Simulation summary

At the PET-OMAD-S (machine-learned potential) level, GeSi3C4 [Pmm2] (remark: doubtful: it includes the strain energy of another functional's geometry) shows a formation energy of 0.4 eV/atom.
At the DFT (r2SCAN) level, silicon carbide [No. 187] shows a formation energy of 1.1 eV/atom. Measurements on SiC (phase not stated) find a formation enthalpy of -15 kcal/mol (298 K).
According to PET-MAD-S 1.6 (machine-learned potential), Sn2Te5Zn3 [No. 12] has a formation energy of -0.2 eV/atom.
According to DFT (PBE), Cu2MgO4Zr [No. 187] has a formation energy of -1.7 eV/atom.
According to MACE-MPA-0 (machine-learned potential), Al2Co2CuIr [No. 115] (remark: not the ground state) has a formation energy of 0.0 eV/atom.
At the PBE+D3(BJ) level, Cl3In4P3 [No. 2] shows a formation energy of -0.4 eV/atom.
At the DFT (PBEsol) level, N2NbTa [No. 187] (remark: doubtful: it includes the strain energy of another functional's geometry) shows a formation energy of -1.3 eV/atom.
According to WC, Co2NiSi6 [No. 164] (remark: doubtful: it includes the strain energy of another functional's geometry) has a formation energy of -0.5 eV/atom.
At the DFT-LDA level, Se2SrTa [No. 187] (remark: doubtful: it includes the strain energy of another functional's geometry) shows a formation energy of -0.7 eV/atom.
According to DFT (PBE), Cu3Ni3Sn2 [No. 166] has a formation energy of -0.1 eV/atom.
According to MACE-MPA-0 (machine-learned potential), CrMoN [No. 129] has a formation energy of -0.3 eV/atom.
According to SevenNet-0 (machine-learned potential), Cs4GaVP4 [I222] has a formation energy of -0.5 eV/atom.
At the PBE+D3(BJ) level, Ag4C2N3F3 [P-62m] shows a formation energy of 0.4 eV/atom.
According to SevenNet-0 (machine-learned potential), LiScZn4Ge4 [P4mm] has a formation energy of -0.2 eV/atom.
According to DFT (PBE), Al2GaN4Y [No. 111] has a formation energy of -1.2 eV/atom.
According to WC, AlGa2N3 [No. 156] (ordering with P3m1 symmetry, 33% of pairs unlike) (remark: doubtful: it includes the strain energy of another functional's geometry) has a formation energy of -0.8 eV/atom.
According to PET-OMAD-S (machine-learned potential), AuGe2Zn [No. 31] (remark: doubtful: it relaxed to a cell whose proportions differ from the given one's by over 8%) has a formation energy of 0.1 eV/atom.
According to PBEsol+D3(BJ), Mg4STe3 [No. 115] (remark: doubtful: it includes the strain energy of another functional's geometry) has a formation energy of -0.9 eV/atom.
At the DFT (PBE) level, CdIn2Te4 [Ama2] shows a formation energy of -0.4 eV/atom.
At the PET-MAD-S 1.6 (machine-learned potential) level, 6H-zinc sulfide [No. 186] (initial structure: P63mc, variant 2) shows a formation energy of -1.0 eV/atom. Experimentally, ZnS (phase not stated) has a formation enthalpy of -202.9 kJ/mol (298 K).
At the DFT (r2SCAN) level, W2V2Ge3Si5 [Pm] shows a formation energy of -0.2 eV/atom.
According to DFT (PBE), CoPd3Si4 [No. 99] has a formation energy of -0.5 eV/atom.
According to PBE+U, NiO4SnZn [No. 74] has a formation energy of -1.8 eV/atom.
According to DFT (r2SCAN), Al2O5Si [No. 15] (remark: doubtful: it includes the strain energy of another functional's geometry) has a formation energy of -3.2 eV/atom. As measured, Al2O5Si (sillimanite, Pnma) has a formation enthalpy of -2586.1 kJ/mol (298.15 K).